Relaxed structures from a DFT study of interstitial Mn at the 90° Shockley partial in Si (Fd-3m)

They can include metastable forms and reference structures, such as a clean host or a free molecule. Learned potentials proposed many of the starting structures, and made any amorphous part.

The defect in the dipole's cell (MnSi576, net moment 3 μB), relaxed in r2SCAN:
577
Lattice="18.8602 -18.9094 0.0129 21.0645 18.9094 -0.0214 0 0 15.3992" pbc="T T T"
Si 19.64 -16.15 0.016
Si 21.828 -15.349 0.018
Si 15.071 -12.996 0.012
Si 21.737 -12.993 0.013
Si 17.292 -12.203 0.015
Si 23.922 -12.165 0.012
Si 10.55 -9.864 0.014
Si 17.261 -9.838 0.012
Si 23.895 -9.824 0.01
Si 19.486 -9.055 0.012
Si 19.516 -6.696 0.013
Si 26.117 -6.708 0.003
Si 28.345 -5.992 0.025
Si 8.259 -5.883 0.009
Si 15.07 -5.896 0.006
Si 21.742 -5.909 0.011
Si 28.328 -3.662 0.049
Si 21.843 -3.552 0.013
Si 15.169 -3.531 0.006
Si 3.678 -2.758 0.018
Si 17.443 -2.757 0.009
Si 24.071 -2.764 0.004
Mn 28.646 -1.184 0.019
Si 17.74 -0.408 0.019
Si 1.081 0.396 0.025
Si 19.978 0.396 0.006
Si 20.262 2.746 0.012
Si 34.012 2.711 0.007
Si 7.34 2.79 0.001
Si 13.745 2.893 0.018
Si 29.33 3.428 0.037
Si 22.512 3.542 0.014
Si 36.223 3.549 0
Si 15.955 3.603 0.01
Si 29.363 5.827 0.015
Si 16.016 5.939 0.01
Si 22.62 5.901 0.008
Si 31.609 6.644 -0.005
Si 18.227 6.709 0.005
Si 24.864 6.679 0.013
Si 24.893 9.045 0.005
Si 11.644 9.06 -0.01
Si 18.248 9.055 0.004
Si 13.849 9.824 0.022
Si 20.456 9.848 -0.002
Si 27.129 9.828 0.013
Si 20.421 12.203 -0.007
Si 27.103 12.204 0
Si 22.63 12.994 -0.007
Si 22.535 15.353 -0.011
Si 18.101 16.133 -0.016
Si 30.591 -2.862 0.115
Si 3.347 -0.399 0.078
Si 7.629 0.427 0.071
Si 13.826 12.158 0.051
Si 13.35 0.611 0.265
Si 31.133 -0.56 0.627
Si 11.136 0.615 1.256
Si 33.337 -0.611 1.653
Si 11.72 -3.425 1.806
Si 10.579 2.866 1.761
Si 16.323 -16.146 1.937
Si 18.524 -15.346 1.941
Si 18.422 -12.99 1.937
Si 25.024 -12.961 1.924
Si 13.9 -12.249 1.936
Si 20.629 -12.201 1.937
Si 13.895 -9.859 1.929
Si 20.594 -9.846 1.934
Si 27.185 -9.822 1.909
Si 16.134 -9.061 1.939
Si 29.405 -9.105 1.929
Si 9.431 -9.041 1.941
Si 22.801 -9.049 1.936
Si 29.405 -6.786 1.95
Si 16.167 -6.686 1.942
Si 22.826 -6.701 1.935
Si 9.435 -6.637 1.929
Si 18.413 -5.908 1.94
Si 25.04 -5.921 1.929
Si 11.687 -5.824 1.869
Si 25.116 -3.574 1.925
Si 4.833 -3.535 1.946
Si 18.518 -3.545 1.945
Si 33.737 -2.899 1.913
Si 20.768 -2.754 1.938
Si 14.058 -2.702 1.911
Si 21.03 -0.401 1.935
Si 23.292 0.391 1.896
Si 37.713 0.404 1.907
Si 23.619 2.738 1.929
Si 4.075 2.76 1.933
Si 16.968 2.753 1.94
Si 32.735 3.398 1.923
Si 19.195 3.544 1.938
Si 25.913 3.491 1.925
Si 6.226 3.606 1.905
Si 12.713 3.728 1.923
Si 32.725 5.81 1.917
Si 19.299 5.899 1.931
Si 25.989 5.868 1.929
Si 12.736 6.035 1.932
Si 14.95 6.737 1.935
Si 21.523 6.696 1.931
Si 8.342 6.765 1.863
Si 28.268 9.027 1.935
Si 14.954 9.065 1.942
Si 21.556 9.056 1.927
Si 17.153 9.846 1.928
Si 23.781 9.846 1.927
Si 17.117 12.189 1.923
Si 23.755 12.211 1.922
Si 19.309 12.987 1.919
Si 25.979 13.008 1.924
Si 19.21 15.337 1.908
Si 21.395 16.142 1.912
Si 21.083 18.501 1.921
Si 31.589 -5.999 2.008
Si 27.312 -2.781 1.971
Si 7.057 -2.706 1.955
Si 14.53 -0.374 2.012
Si 27.504 -0.379 2.002
Si 4.478 0.413 1.999
Si 16.748 0.399 1.967
Si 30.39 2.657 2.016
Si 28.252 6.627 1.956
Si 31.552 -3.668 2.076
Si 6.791 -0.34 2.106
Si 29.76 0.376 2.293
Si 11.235 -0.342 3.464
Si 34.256 0.343 3.664
Si 9.468 3.682 3.696
Si 26.089 -9.07 3.841
Si 12.778 -9.029 3.846
Si 12.793 -6.63 3.825
Si 10.659 -2.649 3.754
Si 36.568 -0.417 3.772
Si 1.103 0.404 3.842
Si 33.986 2.708 3.82
Si 13.686 2.781 3.829
Si 36.21 3.533 3.831
Si 9.45 6.006 3.765
Si 24.876 6.685 3.849
Si 18.239 9.036 3.848
Si 24.91 9.061 3.847
Si 20.414 12.193 3.844
Si 27.146 12.252 3.844
Si 22.62 12.985 3.844
Si 22.519 15.341 3.836
Si 18.102 16.145 3.828
Si 19.647 -16.146 3.866
Si 21.833 -15.343 3.869
Si 15.065 -13.01 3.855
Si 21.734 -12.993 3.862
Si 17.288 -12.214 3.86
Si 23.926 -12.195 3.858
Si 10.549 -9.868 3.861
Si 23.889 -9.852 3.857
Si 17.262 -9.849 3.859
Si 19.487 -9.063 3.859
Si 19.519 -6.704 3.859
Si 26.089 -6.743 3.854
Si 28.3 -6.029 3.855
Si 15.055 -5.87 3.865
Si 21.743 -5.91 3.86
Si 8.322 -5.803 3.863
Si 28.321 -3.719 3.863
Si 21.844 -3.556 3.86
Si 34.809 -3.612 3.868
Si 15.128 -3.494 3.872
Si 8.31 -3.388 3.854
Si 3.655 -2.767 3.861
Si 24.069 -2.767 3.855
Si 17.421 -2.744 3.872
Si 3.334 -0.407 3.868
Si 17.717 -0.395 3.932
Si 24.273 -0.413 3.851
Si 13.432 0.424 3.905
Si 19.984 0.396 3.89
Si 26.478 0.394 3.896
Si 20.272 2.747 3.862
Si 26.992 2.716 3.889
Si 7.295 2.892 3.857
Si 22.523 3.54 3.854
Si 15.904 3.55 3.86
Si 29.361 5.825 3.911
Si 15.995 5.902 3.858
Si 22.629 5.904 3.852
Si 31.611 6.639 3.851
Si 18.21 6.685 3.854
Si 11.643 6.769 3.853
Si 11.639 9.089 3.861
Si 13.854 9.819 3.871
Si 20.446 9.836 3.851
Si 27.151 9.86 3.852
Si 13.838 12.144 3.897
Si 16.018 12.955 3.856
Si 30.453 -2.854 4.012
Si 29.331 3.427 3.972
Si 7.703 0.602 4.123
Si 29.895 -0.602 4.501
Si 9.907 0.606 5.125
Si 27.713 -0.615 5.579
Si 10.445 2.85 5.629
Si 11.71 -3.434 5.74
Si 33.424 -0.428 5.694
Si 37.695 0.395 5.696
Si 8.356 6.747 5.715
Si 21.101 18.509 5.737
Si 16.3 -16.155 5.781
Si 18.508 -15.357 5.789
Si 18.413 -12.998 5.788
Si 25.023 -12.945 5.797
Si 13.942 -12.205 5.781
Si 20.622 -12.209 5.789
Si 20.587 -9.853 5.787
Si 13.916 -9.829 5.769
Si 27.193 -9.83 5.761
Si 22.795 -9.061 5.782
Si 29.398 -9.063 5.793
Si 9.43 -9.046 5.788
Si 16.151 -9.048 5.782
Si 16.181 -6.681 5.78
Si 22.816 -6.715 5.786
Si 29.393 -6.739 5.8
Si 9.434 -6.645 5.785
Si 31.599 -6 5.83
Si 18.426 -5.906 5.784
Si 25.026 -5.944 5.78
Si 11.681 -5.831 5.763
Si 4.817 -3.552 5.778
Si 25.088 -3.609 5.785
Si 18.532 -3.548 5.785
Si 27.298 -2.896 5.779
Si 20.781 -2.753 5.788
Si 33.7 -2.792 5.771
Si 7.026 -2.709 5.77
Si 14.019 -2.696 5.821
Si 21.057 -0.403 5.806
Si 4.318 0.407 5.82
Si 23.293 0.403 5.798
Si 16.956 2.748 5.789
Si 4.079 2.772 5.782
Si 23.601 2.752 5.789
Si 19.191 3.537 5.783
Si 25.875 3.533 5.793
Si 32.861 3.511 5.78
Si 6.236 3.629 5.801
Si 12.659 3.581 5.756
Si 12.704 5.926 5.763
Si 19.297 5.896 5.78
Si 25.973 5.898 5.786
Si 32.786 5.884 5.771
Si 14.917 6.692 5.781
Si 21.524 6.687 5.778
Si 28.23 6.667 5.806
Si 14.938 9.031 5.789
Si 21.556 9.047 5.774
Si 28.258 9.052 5.785
Si 17.145 9.814 5.773
Si 23.781 9.834 5.773
Si 17.121 12.156 5.765
Si 23.75 12.199 5.767
Si 19.305 12.986 5.766
Si 25.971 12.993 5.768
Si 19.214 15.344 5.755
Si 21.402 16.146 5.76
Si 31.573 -3.676 5.876
Si 6.526 -0.375 5.883
Si 16.589 0.406 5.856
Si 30.638 2.682 5.879
Si 14.266 -0.335 5.952
Si 31.241 0.373 6.131
Si 9.813 -0.374 7.31
Si 10.408 -2.681 7.597
Si 26.778 0.334 7.585
Si 34.518 0.372 7.589
Si 9.464 3.674 7.588
Si 9.441 5.997 7.642
Si 19.64 -16.15 7.715
Si 21.828 -15.349 7.718
Si 15.073 -12.995 7.712
Si 21.738 -12.991 7.713
Si 17.294 -12.201 7.715
Si 23.923 -12.162 7.713
Si 10.55 -9.862 7.714
Si 17.263 -9.836 7.712
Si 23.899 -9.821 7.71
Si 12.786 -9.051 7.696
Si 19.489 -9.052 7.712
Si 26.106 -9.039 7.687
Si 12.815 -6.666 7.675
Si 19.521 -6.691 7.714
Si 26.127 -6.7 7.704
Si 8.259 -5.883 7.709
Si 15.071 -5.896 7.707
Si 21.748 -5.901 7.712
Si 28.339 -5.932 7.725
Si 28.383 -3.587 7.737
Si 34.813 -3.635 7.667
Si 8.184 -3.51 7.698
Si 15.17 -3.53 7.707
Si 21.855 -3.543 7.716
Si 3.677 -2.758 7.717
Si 17.444 -2.756 7.711
Si 24.091 -2.753 7.71
Si 17.743 -0.407 7.723
Si 24.456 -0.41 7.66
Si 36.726 -0.411 7.655
Si 1.081 0.396 7.725
Si 19.984 0.396 7.714
Si 20.263 2.746 7.713
Si 27.028 2.696 7.677
Si 34.018 2.707 7.706
Si 7.339 2.789 7.701
Si 13.745 2.892 7.718
Si 29.336 3.439 7.737
Si 22.514 3.542 7.715
Si 36.227 3.55 7.699
Si 15.954 3.605 7.709
Si 29.364 5.834 7.716
Si 16.016 5.94 7.708
Si 22.62 5.901 7.709
Si 31.611 6.646 7.695
Si 11.646 6.739 7.681
Si 18.227 6.709 7.705
Si 24.863 6.68 7.713
Si 24.893 9.047 7.705
Si 11.643 9.061 7.687
Si 18.248 9.055 7.703
Si 13.851 9.816 7.714
Si 20.456 9.848 7.698
Si 27.128 9.829 7.712
Si 13.831 12.146 7.736
Si 20.421 12.204 7.692
Si 27.103 12.205 7.699
Si 16.022 12.939 7.68
Si 22.63 12.995 7.693
Si 22.533 15.353 7.688
Si 18.107 16.134 7.678
Si 30.598 -2.859 7.835
Si 3.346 -0.399 7.778
Si 7.628 0.427 7.771
Si 13.348 0.611 7.966
Si 31.147 -0.612 8.301
Si 11.134 0.615 8.956
Si 33.335 -0.609 9.342
Si 11.719 -3.424 9.506
Si 10.578 2.866 9.46
Si 16.324 -16.146 9.637
Si 18.525 -15.345 9.641
Si 18.424 -12.988 9.637
Si 25.024 -12.961 9.623
Si 13.899 -12.252 9.635
Si 20.631 -12.197 9.637
Si 13.895 -9.86 9.629
Si 20.599 -9.841 9.634
Si 27.186 -9.821 9.607
Si 16.135 -9.061 9.639
Si 29.404 -9.099 9.624
Si 9.432 -9.04 9.641
Si 22.807 -9.041 9.636
Si 29.402 -6.781 9.63
Si 16.169 -6.685 9.643
Si 22.837 -6.691 9.636
Si 9.435 -6.636 9.629
Si 18.417 -5.906 9.641
Si 25.052 -5.906 9.629
Si 11.687 -5.823 9.569
Si 25.149 -3.554 9.636
Si 4.831 -3.535 9.646
Si 18.523 -3.542 9.646
Si 33.759 -2.898 9.61
Si 20.776 -2.751 9.639
Si 14.057 -2.701 9.61
Si 21.063 -0.4 9.632
Si 27.624 -0.415 9.629
Si 23.343 0.388 9.596
Si 37.71 0.403 9.607
Si 23.627 2.739 9.629
Si 4.074 2.76 9.633
Si 16.968 2.755 9.64
Si 32.738 3.392 9.622
Si 19.195 3.545 9.639
Si 25.919 3.492 9.626
Si 6.226 3.606 9.605
Si 12.712 3.728 9.622
Si 32.724 5.806 9.617
Si 19.298 5.9 9.631
Si 25.991 5.869 9.627
Si 12.736 6.035 9.629
Si 14.95 6.737 9.634
Si 21.523 6.696 9.632
Si 8.341 6.766 9.562
Si 28.267 9.03 9.635
Si 14.954 9.065 9.64
Si 21.555 9.056 9.627
Si 17.153 9.846 9.626
Si 23.78 9.847 9.627
Si 17.117 12.189 9.62
Si 23.754 12.211 9.622
Si 19.309 12.987 9.618
Si 25.978 13.009 9.624
Si 19.209 15.338 9.607
Si 21.395 16.142 9.611
Si 21.08 18.501 9.621
Si 31.601 -6.035 9.697
Si 31.6 -3.72 9.742
Si 27.365 -2.776 9.666
Si 7.056 -2.706 9.655
Si 14.53 -0.374 9.713
Si 4.476 0.413 9.699
Si 16.747 0.401 9.667
Si 30.392 2.657 9.716
Si 28.252 6.631 9.656
Si 6.79 -0.34 9.806
Si 29.844 0.349 9.952
Si 11.234 -0.342 11.164
Si 34.251 0.335 11.359
Si 9.468 3.682 11.395
Si 26.09 -9.068 11.54
Si 12.777 -9.03 11.545
Si 12.793 -6.63 11.524
Si 28.31 -6.034 11.549
Si 10.658 -2.649 11.454
Si 36.564 -0.417 11.474
Si 1.099 0.404 11.544
Si 33.985 2.702 11.521
Si 13.686 2.782 11.529
Si 36.209 3.531 11.531
Si 9.45 6.006 11.464
Si 24.877 6.684 11.549
Si 18.237 9.037 11.548
Si 24.91 9.06 11.546
Si 20.412 12.193 11.545
Si 27.146 12.252 11.545
Si 22.619 12.985 11.544
Si 22.516 15.341 11.537
Si 18.107 16.145 11.531
Si 19.646 -16.146 11.567
Si 21.832 -15.343 11.569
Si 15.064 -13.012 11.555
Si 21.735 -12.992 11.562
Si 17.288 -12.214 11.56
Si 23.927 -12.194 11.558
Si 10.549 -9.869 11.561
Si 23.891 -9.851 11.557
Si 17.263 -9.849 11.559
Si 19.489 -9.061 11.559
Si 19.524 -6.701 11.56
Si 26.096 -6.739 11.552
Si 15.055 -5.87 11.565
Si 21.749 -5.904 11.56
Si 8.322 -5.803 11.563
Si 28.354 -3.725 11.559
Si 34.816 -3.614 11.568
Si 15.128 -3.493 11.571
Si 21.855 -3.549 11.56
Si 8.309 -3.388 11.553
Si 3.653 -2.767 11.562
Si 24.084 -2.757 11.558
Si 17.421 -2.743 11.57
Si 3.332 -0.407 11.569
Si 17.725 -0.394 11.627
Si 24.33 -0.406 11.562
Si 13.43 0.425 11.604
Si 19.997 0.395 11.583
Si 26.555 0.381 11.552
Si 20.275 2.747 11.561
Si 26.994 2.712 11.59
Si 7.294 2.891 11.556
Si 22.528 3.538 11.554
Si 15.903 3.553 11.56
Si 29.36 5.826 11.61
Si 15.993 5.905 11.559
Si 22.631 5.902 11.552
Si 31.61 6.637 11.551
Si 18.209 6.687 11.554
Si 11.643 6.768 11.551
Si 11.64 9.087 11.555
Si 13.857 9.813 11.574
Si 20.445 9.837 11.551
Si 27.15 9.86 11.553
Si 13.843 12.135 11.598
Si 16.02 12.954 11.554
Si 30.505 -2.899 11.659
Si 29.328 3.428 11.668
Si 7.703 0.601 11.823
Si 30.001 -0.647 12.101
Si 9.906 0.606 12.824
Si 27.877 -0.604 13.207
Si 10.445 2.85 13.328
Si 11.71 -3.434 13.439
Si 33.429 -0.433 13.401
Si 37.688 0.394 13.4
Si 8.357 6.745 13.414
Si 21.096 18.509 13.44
Si 16.298 -16.155 13.482
Si 18.507 -15.357 13.489
Si 18.413 -12.998 13.488
Si 25.023 -12.946 13.496
Si 13.939 -12.209 13.48
Si 20.622 -12.207 13.488
Si 20.589 -9.851 13.487
Si 13.914 -9.832 13.469
Si 27.193 -9.832 13.459
Si 22.798 -9.057 13.481
Si 29.401 -9.074 13.49
Si 9.43 -9.046 13.487
Si 16.149 -9.05 13.481
Si 29.404 -6.752 13.486
Si 16.18 -6.682 13.478
Si 22.823 -6.709 13.486
Si 9.434 -6.645 13.484
Si 31.605 -6.006 13.534
Si 18.424 -5.907 13.482
Si 25.035 -5.932 13.477
Si 11.681 -5.831 13.463
Si 4.817 -3.552 13.478
Si 25.109 -3.593 13.485
Si 18.531 -3.549 13.482
Si 27.324 -2.878 13.462
Si 20.78 -2.753 13.483
Si 33.706 -2.795 13.474
Si 7.026 -2.709 13.469
Si 14.018 -2.696 13.52
Si 21.065 -0.404 13.501
Si 4.318 0.407 13.519
Si 23.303 0.4 13.493
Si 16.956 2.748 13.487
Si 23.605 2.75 13.491
Si 4.079 2.771 13.481
Si 19.191 3.537 13.482
Si 25.877 3.531 13.493
Si 32.852 3.502 13.478
Si 6.236 3.628 13.5
Si 12.659 3.582 13.455
Si 12.704 5.927 13.462
Si 19.297 5.897 13.479
Si 25.974 5.897 13.486
Si 32.782 5.878 13.471
Si 14.916 6.694 13.485
Si 21.525 6.687 13.477
Si 28.231 6.666 13.506
Si 14.937 9.033 13.496
Si 21.556 9.047 13.473
Si 28.259 9.05 13.485
Si 17.145 9.814 13.474
Si 23.781 9.833 13.473
Si 17.12 12.156 13.466
Si 23.75 12.198 13.467
Si 19.304 12.987 13.468
Si 25.971 12.993 13.468
Si 19.213 15.344 13.46
Si 21.401 16.146 13.463
Si 31.578 -3.684 13.558
Si 6.526 -0.375 13.582
Si 14.267 -0.335 13.649
Si 16.59 0.406 13.55
Si 30.626 2.672 13.573
Si 31.233 0.364 13.815
Si 9.814 -0.374 15.01
Si 10.408 -2.682 15.296
Si 26.672 0.348 15.328
Si 34.51 0.377 15.294
Si 9.465 3.674 15.288
Si 9.442 5.997 15.341
Si 12.785 -9.052 15.396
Si 26.104 -9.047 15.385
Si 12.815 -6.667 15.374
Si 34.805 -3.637 15.374
Si 8.185 -3.51 15.397
Si 24.405 -0.425 15.385
Si 36.72 -0.412 15.362
Si 27.021 2.689 15.382
Si 11.646 6.738 15.383
Si 16.021 12.938 15.382
